First-principles data

* SrLaN4 (C2): r2SCAN meta-GGA unscreened intraband plasma energy 4.70 eV, smallest eigenvalue of the unscreened plasma frequency tensor 2.77 eV, ħω of the lowest plasmon 3.09 eV, transparency window width above the plasmon energy 0.07 eV, quasi-static Q_LSPR (−ε_1/ε_2) at 633 nm 3.9, percentage of solar radiation absorbed by an opaque slab 36 %
* ScNi2Rh (P4/mmm): r2SCAN meta-GGA unscreened intraband plasma energy 4.67 eV, ħω of the lowest plasmon 11.44 eV, percentage of solar radiation absorbed by an opaque slab 41 %, visible light transmittance of a 10 nm film 17 %, width of the hyperbolic frequency range 0.00 eV, interband ε_2 averaged over 800–2500 nm 33
* Pd7ZnSb2 (I4/mmm): r2SCAN meta-GGA unscreened intraband plasma energy 5.28 eV, smallest eigenvalue of the unscreened plasma frequency tensor 4.69 eV, quasi-static Q_LSPR (−ε_1/ε_2) at 633 nm 0.40, percentage of solar radiation absorbed by an opaque slab 36 %, visible light transmittance of a 10 nm film 25 %, width of the hyperbolic frequency range 0.00 eV
* Sr2LaY (P4mm): r2SCAN meta-GGA unscreened intraband plasma energy 1.59 eV, smallest eigenvalue of the unscreened plasma frequency tensor 0.72 eV, ħω of the lowest plasmon 9.15 eV, quasi-static Q_LSPR (−ε_1/ε_2) at 633 nm 0.44, percentage of solar radiation absorbed by an opaque slab 40 %, visible light transmittance of a 10 nm film 35 %
* Sc3Ru3AsP2 (P-62m): r2SCAN meta-GGA unscreened intraband plasma energy 4.02 eV, smallest eigenvalue of the unscreened plasma frequency tensor 1.68 eV, ħω of the lowest plasmon 20.74 eV, percentage of solar radiation absorbed by an opaque slab 48 %, visible light transmittance of a 10 nm film 25 %, width of the hyperbolic frequency range 0.61 eV
* Y4Pd3Pt (Pm): r2SCAN meta-GGA unscreened intraband plasma energy 3.69 eV, smallest eigenvalue of the unscreened plasma frequency tensor 3.05 eV, ħω of the lowest plasmon 11.37 eV, quasi-static Q_LSPR (−ε_1/ε_2) at 633 nm 0.13, percentage of solar radiation absorbed by an opaque slab 44 %, visible light transmittance of a 10 nm film 33 %
* Pd2TiIn (Fm-3m): r2SCAN meta-GGA unscreened intraband plasma energy 3.90 eV, ħω of the lowest plasmon 12.33 eV, percentage of solar radiation absorbed by an opaque slab 46 %, visible light transmittance of a 10 nm film 25 %, interband ε_2 averaged over 800–2500 nm 31
* Ho3CrB7 (Cmcm): r2SCAN meta-GGA unscreened intraband plasma energy 2.01 eV, smallest eigenvalue of the unscreened plasma frequency tensor 0.83 eV, ħω of the lowest plasmon 18.83 eV, percentage of solar radiation absorbed by an opaque slab 56 %, visible light transmittance of a 10 nm film 31 %, width of the hyperbolic frequency range 0.00 eV
* Y2Pt4Zn3Ga (P-4m2): r2SCAN meta-GGA unscreened intraband plasma energy 4.96 eV, smallest eigenvalue of the unscreened plasma frequency tensor 4.51 eV, ħω of the lowest plasmon 13.34 eV, quasi-static Q_LSPR (−ε_1/ε_2) at 633 nm 0.65, percentage of solar radiation absorbed by an opaque slab 35 %, visible light transmittance of a 10 nm film 34 %
* Pt6AgZn10 (P-31m): r2SCAN meta-GGA unscreened intraband plasma energy 5.69 eV, smallest eigenvalue of the unscreened plasma frequency tensor 5.58 eV, ħω of the lowest plasmon 13.37 eV, quasi-static Q_LSPR (−ε_1/ε_2) at 633 nm 1.5, percentage of solar radiation absorbed by an opaque slab 24 %, visible light transmittance of a 10 nm film 37 %
* VRuRh (P3m1): r2SCAN meta-GGA unscreened intraband plasma energy 3.49 eV, smallest eigenvalue of the unscreened plasma frequency tensor 3.03 eV, ħω of the lowest plasmon 10.30 eV, percentage of solar radiation absorbed by an opaque slab 32 %, visible light transmittance of a 10 nm film 6 %, width of the hyperbolic frequency range 0.00 eV
* Sr3Ag2Au (Cmmm): r2SCAN meta-GGA unscreened intraband plasma energy 5.41 eV, smallest eigenvalue of the unscreened plasma frequency tensor 5.27 eV, ħω of the lowest plasmon 9.80 eV, quasi-static Q_LSPR (−ε_1/ε_2) at 633 nm 0.06, percentage of solar radiation absorbed by an opaque slab 39 %, visible light transmittance of a 10 nm film 44 %